Crystal, Space group, Case, Functional, Remark, Midgap formation energy [eV], Favored charge state for the Fermi level at the gap center [e], Defect formation energy at the valence band maximum (q = 0) [eV], Defect formation energy at the valence band maximum (q = -1) [eV]
InAl₇N₈, "Cm, monoclinic", "point defect Be_Al, an ordered alloy, on the 4b site with 4 N neighbours at a mean 1.89 Å, with the pure elements as reservoirs", HSE06, not checked against measurements, 2.15, -1, 3.42, 4.42